monoclinic ScNbS₄ in P2/m, No. 10, two-dimensional (2D) nanosheet, 2 layers by PBE => calculated band gap 0.00 eV
phenacite-type Ge₃N₄ by HSE06 => calculated band gap 3.24 eV
Hf3TiO8 in I-42m by HSE06 => calculated band gap 5.10 eV
trigonal LaYO₃ in P3m1, No. 156, (112̄0) surface, 7.6 Å film by PBE0@PBE => calculated band gap 4.98 eV